Calculated properties

| Crystal | Space group | Method | Formation energy per atom [eV per atom] |
|---|---|---|---|
| LiMg<sub>6</sub>ScO<sub>8</sub> | P4/mmm | DFT-r2SCAN | -3.02 |
| Cs<sub>2</sub>V<sub>4</sub>O<sub>9</sub> | P4<sub>2</sub>/m | r2SCAN+U | -2.49 |
| RaGd<sub>2</sub>Si<sub>3</sub>O<sub>10</sub> | P2<sub>1</sub>/m | DFT-r2SCAN | -3.38 |
| BaCa<sub>5</sub>Ag<sub>2</sub> | Immm | DFT-r2SCAN | -0.10 |
| Tl<sub>2</sub>HgZn<sub>2</sub>I<sub>6</sub> | P-1 | r2SCAN+rVV10 | -0.60 |
| Hf<sub>6</sub>Al<sub>7</sub> | R-3m | DFT-r2SCAN | -0.49 |
| Nb<sub>2</sub>Te<sub>3</sub>Se | P-6m2 | r2SCAN+rVV10 | -0.64 |
| Sc<sub>8</sub>CAs<sub>3</sub>S<sub>3</sub> | R-3m | DFT-r2SCAN | -1.58 |
| BiInSn<sub>2</sub>Se<sub>5</sub> | Cmc2<sub>1</sub> | r2SCAN+rVV10 | -0.49 |
| Li<sub>4</sub>Sr<sub>3</sub>As<sub>4</sub> | Immm | DFT-r2SCAN | -1.13 |
| Ca<sub>3</sub>Cu<sub>2</sub>Al<sub>4</sub> | C2/m | DFT-r2SCAN | -0.25 |
| C<sub>13</sub>H<sub>11</sub>CdCl<sub>2</sub>NO<sub>5</sub> | P2<sub>1</sub> | r2SCAN+rVV10 | -0.48 |